Simulation summary

Q: What does PET-OMAD-S (machine-learned potential) give for a (11-20)-oriented ordered Hf$_{0.5}$Zr$_{0.5}$N surface in P-6m2 (7.9 Å film)?
A: The specific surface energy is 2.53 J/m^2.

Task: estimate the GGA-PBE result for a (110) slab of Ni-Cu-Zn compound Ni$_2$CuZn in Fm-3m (8.1 Å film).
Answer: specific surface energy 1.60 J/m^2

Q: What does GGA-PBEsol give for a (010)-oriented VGeO$_4$ surface in Cmmm (12.9 Å film)?
A: The specific surface energy is 0.60 J/m^2.

Q: What does GGA-PBEsol give for a (11-20) slab of HfZrTiN$_3$ (hafnium zirconium titanium nitride) in P3m1 (9.4 Å film)?
A: The specific surface energy is 2.84 J/m^2.

Q: What does DFT-LDA give for the (11-20) surface of HfTaN2 in P-6m2 (6.0 Å film)?
A: The specific surface energy is 2.92 J/m^2.

Q: What does PET-OMat-S (machine-learned potential) give for a (010)-oriented orthorhombic magnesium silicon nitride surface in Pna2$_1$ (9.7 Å film)?
A: The specific surface energy is 1.96 J/m^2.

Task: estimate the GGA-PBE result for the (11-20) surface of PdTe2 in P-3m1 (8.1 Å film).
Answer: specific surface energy 0.57 J/m^2

Task: estimate the DFT-LDA result for a (110)-oriented zinc-blende aluminum arsenide surface in F-43m (6.0 Å film).
Answer: specific surface energy 0.96 J/m^2

Q: What does RPBE+D3 give for the (100) surface of Au4N3F3 in C2 (17.9 Å film) (remark: doubtful: it includes the strain energy of another functional's geometry)?
A: The specific surface energy is 1.09 J/m^2.

Q: What does MACE-MPA-0 (machine-learned potential) give for the (010) surface of HfTa2C3 in Immm (9.0 Å film)?
A: The specific surface energy is 1.99 J/m^2.

Q: What does r²SCAN give for a (11-20)-oriented Cd$_4$As$_2$S surface in P3m1 (6.7 Å film) (remark: doubtful: it includes the strain energy of another functional's geometry)?
A: The specific surface energy is 0.29 J/m^2.

Q: What does DFT-LDA give for a (10-10)-oriented B35 iron germanide surface (14.3 Å film) (remark: doubtful: it includes the strain energy of another functional's geometry)?
A: The specific surface energy is 2.02 J/m^2.

Q: What does vdW-DF2 give for a (101) slab of Ba$_3$In$_2$O$_6$ (barium indium oxide) in I4/mmm (12.4 Å film) (remark: doubtful: it includes the strain energy of another functional's geometry)?
A: The specific surface energy is 0.66 J/m^2.

Q: What does PW91 give for a (11-20) slab of GaAlO$_3$ (gallium aluminum oxide) in R-3 (7.3 Å film) (remark: doubtful: it includes the strain energy of another functional's geometry)?
A: The specific surface energy is 1.76 J/m^2.

Q: What does GGA-PBE give for a (10-10)-oriented wurtzite aluminum nitride surface (16.2 Å film) (remark: doubtful: it includes the strain energy of another functional's geometry)?
A: The specific surface energy is 2.20 J/m^2.

Task: estimate the PET-MAD-S 1.6 (machine-learned potential) result for a (11-20)-oriented Al$_2$CS surface in R-3m (9.6 Å film).
Answer: specific surface energy 1.69 J/m^2